Computed values

We ran SevenNet-l3i5 (machine-learned potential) on AlCuRh$_{2}$ (space group No. 123) and found that its formation energy is -0.6 eV atom⁻¹.